## L-Mg2NF, fluorine-on-nitrogen antisite
r²SCAN with HSE06 band edges results
remark: further charges may be stable
E(0/+2) - E_VBM: 2.94 eV
E_CBM - E(0/+2): 0.67 eV

## K-phase YSiO2N (space group C2/c), Si vacancy, site 8f at 0.22 0.46 0.12
r²SCAN with HSE06 band edges results
remark: further charges may be stable; By its imaginary polar vibration the perfect crystal would distort at 0 K, and these numbers are for the undistorted form
E(-1/+2) - E_VBM: 2.06 eV
E_CBM - E(-1/+2): 3.71 eV
E(-2/-1) - E_VBM: 2.88 eV
E_CBM - E(-2/-1): 2.89 eV
E(-4/-2) - E_VBM: 3.21 eV
E_CBM - E(-4/-2): 2.56 eV

## MgB7 (space group Imma, orthorhombic), silicon substituting for boron, 8h site at (0, 0.14, 0.38)
HSE results
remark: further charges may be stable
E(0/+1) - E_VBM: 2.15 eV
E_CBM - E(0/+1): 0.01 eV

## InGaO3 (space group R-3, rhombohedral), chlorine substituting for oxygen
r²SCAN with HSE06 band edges results
E(0/+1) - E_VBM: 3.40 eV
E_CBM - E(0/+1): 0.02 eV